formula; symmetry; functional; E_form [eV/atom]; expt.
Fe5Ni; Cmmm; r2SCAN+rVV10; -0.04; -
ZrRhP; Pnma; DFT (r2SCAN); -1.40; -
CuCd2InS4; I-42m; hybrid DFT (HSE06); -0.70; -
BaPb2Br6; P-31m; r2SCAN+rVV10; -1.48; -
Hf15RuGe16; Cm; DFT (r2SCAN); -0.61; -
Bi2Ge2O7; C2/m; DFT (r2SCAN); -1.58; -
Tl2BaCr2O8; R-3m; hybrid DFT (HSE06); -1.72; -
Ti2NbSn; Fm-3m; DFT (r2SCAN); -0.29; -
BaTbAgS3; C2/m; DFT (r2SCAN); -1.90; -
scandium oxybromide (ScOBr); Pmmn; optB86b-vdW; -2.91; -
LaPa2O6; P-3m1; hybrid DFT (HSE06); -3.81; -
ThAl3; Pm-3m; DFT (r2SCAN); -0.30; ThAl3 (P63/mmc): formation enthalpy -26.7 kcal/mol (298 K)
Ba8CoNb7O28; Cm; HSEsol; -2.78; -
Na3La2(BO3)3; Amm2; DFT (r2SCAN); -2.87; -
ThMo2Ge2C; P4/mmm; DFT (r2SCAN); -0.45; -
Ag12GaAl11Se12S12; P1; r2SCANh; -0.85; -
LaAgO2; R-3m; hybrid DFT (HSE06); -2.27; -
Rb3Nb(O2)4; I-42m; hybrid DFT (HSE06); -1.39; -
ordered Ag2Te0.5Se2.5; I4/m; r2SCAN+rVV10; -0.08; -
LiTl2As; R3m; DFT (r2SCAN); -0.28; -
YAu3Ga2; Imma; DFT (r2SCAN); -0.45; -
cobalt dioxide (CoO2); C2/m; r2SCAN+U; -0.86; -
SrSn(PO4)2; C2/m; r2SCAN+rVV10; -2.63; -
AuGaTe; P21/c; DFT (r2SCAN); -0.28; -
TiRh5; Cmmm; DFT (r2SCAN); -0.44; -
Ni8Si2As; C2/m; r2SCAN+rVV10; -0.35; -
ScInS3; Cmc2_1; r2SCAN+rVV10; -1.44; -
monocalcium aluminate-II; -; HSEsol; -3.23; formation enthalpy -560 kcal/mol (298 K)
Fe14ZnGe; Cmmm; DFT (r2SCAN); -0.01; -
RaV4O8; C2/m; r2SCAN+U; -2.59; -
ordered MgTe0.25Se0.75; P-43m; hybrid DFT (HSE06); -1.30; -
PbTiO4; I4_1md; DFT (r2SCAN); -2.07; -